Calculated properties

amorphous In-Ga-O with In:Ga = 1:5, Ga atom (bonded to 4 O; 2.84 Å from the defect) at interstitial H (charge -1; as H on metal; nearest metals Ga at 1.5 Å, In at 2.5 Å, Ga at 2.8 Å, Ga at 2.9 Å and Ga at 3.2 Å)
functional: r²SCAN
remark: not checked against measurements; a learned potential made the glass; usually not the lowest form at this charge; without the cell's charged background, about 0.2 eV higher per unit of positive charge; with the core hole its sign may differ
initial-state gallium 1s core-electron binding energy minus its mean value in the film without defects: 0.10 eV
initial-state gallium 1s core-electron binding energy minus that of the same atom without the defect: 0.09 eV